Computed values

Q: What does LAK on r2SCAN geometries give for an O atom (bonded to 1 In, 1 Ga and 1 Zn; 2.77 Å from the defect) at an O vacancy holding one H (charge +1; as H on metal; the missing O was bonded to 1 Ga and 2 Zn; nearest metals Ga at 1.7 Å, Zn at 2.2 Å, Zn at 2.3 Å, Ga at 3.2 Å and Ga at 3.4 Å) in amorphous InGaZnO4 (remark: such values missed their lab check; a learned potential made the glass)?
A: The NQCC C_Q for ¹⁷O is 4.77 MHz.